Calculated properties

Formula & System & Method & Remark & Quadrupole coupling eQVzz/h of ⁶⁷Zn [MHz] & Net spin on the atom (in its Voronoi cell) [electrons] \\
\hline
B4 ZnO & substitutional platinum on the zinc site (PtZn), charge +2, spin 1, about C3v symmetry, nucleus: Zn with 4 O at 1.92 to 2.07 Å, 3.04 Å from the atom with the most spin, mean of 3 alike & PBEsol on HSE06 geometries & the ground state is unsure & 29.2 & 0.001 \\